Computed values

| compound | system | method | remark | excess stress per face along the cell's 5.09 Å edge (positive if tensile) [N/m] | excess stress per face perpendicular to the cell's 5.09 Å edge (positive if tensile) [N/m] | magnitude of the shear excess stress per face along the cell's 5.09 Å edge [N/m] |
|---|---|---|---|---|---|---|
| a free-standing (101) film of 6 cation layers cut from polar orthorhombic (Pmn21) HfO2 | indexed on a 3.4 × 5.1 × 3.8 Å cell, with 2 H2O taken up on each face per 26 Å² cell, faces named by its polarization as cut | r2SCAN+rVV10 | not checked against measurements; the film left that phase as it relaxed, and what it became depends on the search | -0.53 | -5.55 | 0.00 |